DFT results

orthorhombic GaLaTe2 (space group Pmn21, no. 31)
functional: DFT-PBEsol
remark: doubtful
refractive index at 589 nm: 5.192

Ge2STe (space group Pm)
functional: rev-vdW-DF2
remark: doubtful
refractive index at 589 nm: 4.664

TiSnO4 (space group P2/c), 1 + 1 superlattice
functional: DFT-r2SCAN
remark: doubtful: two programs disagree under PBEsol
refractive index at 589 nm: 2.404

tetragonal BiCdHSr (space group P4/nmm, no. 129)
functional: rev-vdW-DF2
remark: doubtful
refractive index at 589 nm: 4.841

Mn2CoAl (space group F-43m)
functional: DFT-r2SCAN
remark: doubtful: two programs disagree under PBEsol
refractive index at 589 nm: 2.619
k at 589 nm: 2.518

orthorhombic Nb5Pd2V5 (space group Pmmm, no. 47), superlattice with 1/1 periodicity
functional: DFT-r2SCAN
remark: doubtful: two programs disagree under PBEsol
refractive index at 589 nm: 2.923
k at 589 nm: 4.083

tetragonal ordered Ta0.5Nb0.5Zn2Tl (space group P4/mmm, no. 123), superlattice with 1/1 periodicity
functional: DFT-r2SCAN
refractive index at 589 nm: 4.222
refractive index at 193 nm: 1.434
k at 193 nm: 3.206